First-principles data

## (CH<sub>3</sub>)<sub>3</sub>CNH<sub>2</sub> adsorbed on Ru(0001) precovered with 1.3 dmpd per nm², 1.59 nm² cell, dmpd: 2,4-dimethylpentadienyl
r2SCAN+rVV10//rev-vdW-DF2 results
remark: the same calculation in rev-vdW-DF2 missed its lab check on clean surfaces; the clean surface's cell may differ in width
change in adsorption energy relative to the clean surface (positive = weaker binding): 0.26 eV

## NH2 adsorbed on Mo(321) precovered with 1.2 PhEt per nm², 1.67 nm² cell, PhEt: ethylbenzene
rev-vdW-DF2 results
remark: this method missed its lab check on clean surfaces; the clean surface's cell may differ in width
change in adsorption energy relative to the clean surface (positive = weaker binding): 0.04 eV

## (CH<sub>3</sub>)<sub>3</sub>CNH<sub>2</sub>* on NH-precovered Ir(111), 7.8 NH nm⁻², A = 1.03 nm²
rev-vdW-DF2 results
remark: this method missed its lab check on clean surfaces; the layer has a lower arrangement that the search missed; it binds differently on the clean surface
change in adsorption energy relative to the clean surface (positive = weaker binding): 0.94 eV

## Rh(CH<sub>2</sub>CHCH<sub>2</sub>)(CO)<sub>2</sub> adsorbed on the Rh(211) surface precovered with 11.2 × 10^14 H atoms/cm², A = 1.07 nm²
RPBE//rev-vdW-DF2 results
remark: the same calculation in rev-vdW-DF2 missed its lab check on clean surfaces; it binds differently on the clean surface
change in adsorption energy relative to the clean surface (positive = weaker binding): 1.18 eV

## Si<sub>2</sub>H<sub>6</sub> adsorbed on Br-precovered (7.9 nm⁻²) Si-terminated TaSi<sub>2</sub>(10-12), A = 1.53 nm²
RPBE//rev-vdW-DF2 results
remark: the same calculation in rev-vdW-DF2 missed its lab check on clean surfaces; the surface itself rearranges; it may split as it lands; an adsorbate has partly split; the layer has a lower arrangement that the search missed; may include a further rebuilding of the surface; it binds differently on the clean surface
change in adsorption energy relative to the clean surface (positive = weaker binding): 0.61 eV

## SiH<sub>2</sub>Cl* on Si-terminated tetragonal MoSi<sub>2</sub>(112) with F* preadsorbed at 16.9 nm⁻², A = 1.24 nm²
r2SCAN+rVV10//rev-vdW-DF2 results
remark: the same calculation in rev-vdW-DF2 missed its lab check on clean surfaces; the surface itself rearranges; the layer rearranges into a higher form than its reference, and a lower one may exist; an adsorbed state may be short-lived; the layer has a lower arrangement that the search missed; may include a further rebuilding of the surface
change in adsorption energy relative to the clean surface (positive = weaker binding): 1.65 eV